Calculated properties

At the r2SCAN with spin–orbit coupling level, free carriers (electrons) in H₂O₆Se₂Sr (space group P1̄, no. 2) (remark: The electrons are so heavy that they may hop rather than move in bands, which the calculation assumes) shows a thermopower S with 1e+18 carriers/cm³ at 300 K of -738 uV/K, a thermopower S with 1e+19 carriers/cm³ at 300 K of -540 uV/K, a thermopower S with 1e+20 carriers/cm³ at 300 K of -342 uV/K and a thermopower S with 1e+21 carriers/cm³ at 300 K of -150 uV/K. According to r2SCAN with spin–orbit coupling, free holes in H₇O₉P₃Rb₂ (space group P1̄, no. 2) (remark: The holes are so heavy that they may hop rather than move in bands, which the calculation assumes) has a thermopower S with 1e+18 carriers/cm³ at 300 K of 759 uV/K, a thermopower S with 1e+19 carriers/cm³ at 300 K of 561 uV/K, a thermopower S with 1e+20 carriers/cm³ at 300 K of 362 uV/K and a thermopower S with 1e+21 carriers/cm³ at 300 K of 162 uV/K. At the r2SCAN with spin–orbit coupling level, free carriers (electrons) in As₂Ca₂OSr₂ (space group I4/mmm, no. 139) shows a thermopower S with 1e+18 carriers/cm³ at 300 K of -354 uV/K, a thermopower S with 1e+19 carriers/cm³ at 300 K of -169 uV/K and a thermopower S with 1e+20 carriers/cm³ at 300 K of -50 uV/K. According to r2SCAN with spin–orbit coupling, free holes in SSe₂Sn₄Te (space group P2/m, no. 10) (remark: The undoped crystal's own electrons and holes change the coefficient by 10 μV/K or more up to 10¹⁹ per cm³ at 300 K, up to 10²⁰ at 600 K and up to 10²⁰ at 900 K, and the second set's often at heavier doping and lower temperature too. Those values, of which some even have their sign reversed, hang on the overlap, and on giving electrons and holes the same relaxation time. r2SCAN can close a real gap. HSE06 gives these bands no gap) has a thermopower S with 1e+18 carriers/cm³ at 300 K of -49 uV/K, a thermopower S with 1e+19 carriers/cm³ at 300 K of -40 uV/K, a thermopower S with 1e+20 carriers/cm³ at 300 K of 48 uV/K and a thermopower S with 1e+21 carriers/cm³ at 300 K of 46 uV/K. According to r2SCAN with spin–orbit coupling, free holes in AlB₃O₇Sr (space group Cmme, no. 67) has a thermopower S with 1e+18 carriers/cm³ at 300 K of 653 uV/K, a thermopower S with 1e+19 carriers/cm³ at 300 K of 456 uV/K, a thermopower S with 1e+20 carriers/cm³ at 300 K of 269 uV/K and a thermopower S with 1e+21 carriers/cm³ at 300 K of 132 uV/K. At the r2SCAN with spin–orbit coupling level, electrons in Mg5Si2O8F2 (space group P21/c) shows a thermopower S with 1e+18 carriers/cm³ at 300 K of -389 uV/K, a thermopower S with 1e+19 carriers/cm³ at 300 K of -200 uV/K and a thermopower S with 1e+20 carriers/cm³ at 300 K of -61 uV/K. At the r2SCAN with spin–orbit coupling level, free holes in Ag₂Cr₂O₇ (space group P1̄, no. 2) (remark: The undoped crystal's own electrons and holes change the coefficient by 10 μV/K or more up to 10¹⁸ per cm³ at 900 K, and the second set's often at heavier doping and lower temperature too. Those values hang on the gap, and on giving electrons and holes the same relaxation time. r2SCAN usually makes a gap too narrow. HSE06 gives these bands a gap of 2.42 eV) shows a thermopower S with 1e+18 carriers/cm³ at 300 K of 688 uV/K, a thermopower S with 1e+19 carriers/cm³ at 300 K of 490 uV/K, a thermopower S with 1e+20 carriers/cm³ at 300 K of 294 uV/K and a thermopower S with 1e+21 carriers/cm³ at 300 K of 116 uV/K. At the r2SCAN with spin–orbit coupling level, free holes in B₆Th (space group Pm3̄m, no. 221) (remark: The undoped crystal's own electrons and holes change the coefficient by 10 μV/K or more up to 10²¹ per cm³ at 300 K, up to 10²¹ at 600 K and up to 10²¹ at 900 K, and the second set's often at heavier doping and lower temperature too. Those values, of which some even have their sign reversed, hang on the overlap, and on giving electrons and holes the same relaxation time. r2SCAN can close a real gap) shows a thermopower S with 1e+18 carriers/cm³ at 300 K of -1 uV/K, a thermopower S with 1e+19 carriers/cm³ at 300 K of -1 uV/K, a thermopower S with 1e+20 carriers/cm³ at 300 K of -1 uV/K and a thermopower S with 1e+21 carriers/cm³ at 300 K of -1 uV/K.